r2SCAN predicts that Ga5Sn (Cmmm) has a resistivity times mean free path along worst axis of 7.30 ×10⁻¹⁶ Ω m².